DFT results

We ran HSE06 hybrid DFT on the point defect Hg_Al (5-fold site) in monoclinic Al2Cu3CoTi2 (space group Pm, No. 6) (1 in 8) (remark: doubtful: the cell isn't fully relaxed) and found that its density of states within about 0.4 eV of the Fermi level is 0.413 states/eV per atom.
When the point defect Sb_Bi (site 1 of 2) in orthorhombic Bi2Sr2O7 (space group Imma, No. 74) (1 in 8) is calculated with HSE06 hybrid DFT, the lattice constant a is 7.735 Å, the lattice constant b is 10.73 Å, the lattice constant c is 7.855 Å, the mean distance from the doped site to its 6 nearest neighbours is 2.000 Å and the change in volume per atom is -1.184 %.
We ran r2SCAN meta-GGA on monoclinic Ni4Pt3Co2 (space group C2/m, No. 12) and found that its calculated band gap is 0.00 eV.
When α-CV2 is calculated with DFT-LDA, the density of states within about 0.4 eV of the Fermi level is 0.683 states/eV per atom.